Q: What does r2SCAN meta-GGA give for an Al_Zr center in monoclinic ZrO2 [P2_1/c] (in the q = -1 charge state)?
A: The Bader charge of Zr (mean over 2 atoms 3.4 Å from the defect's centre) is 2.66 e, the Bader charge of O (one atom 3.5 Å from the defect's centre) is -1.30 e, the Bader charge of Zr (mean over 2 atoms 3.6 Å from the defect's centre) is 2.66 e, the Bader charge of O (one atom 3.7 Å from the defect's centre) is -1.29 e and the Bader charge of Zr (one atom 3.8 Å from the defect's centre) is 2.65 e.